Calculated properties

compound	space group	method	result
C₁₆H₁₂NiO₁₂	P1̄, triclinic	r²SCAN+rVV10	H–O nearest-neighbor distance 0.97 Å; H–C nearest-neighbor distance 1.08 Å; C–O nearest-neighbor distance 1.21 Å; nearest-neighbour spacing d(C–C) 1.38 Å; Ni–O nearest-neighbor distance 2.06 Å
CsMnInBr₄ (cesium manganese indium bromide)	P2₁/m, monoclinic	r²SCAN+U+rVV10	Mn–Br nearest-neighbor distance 2.48 Å; In–Br nearest-neighbor distance 3.10 Å; Cs–Br nearest-neighbor distance 3.54 Å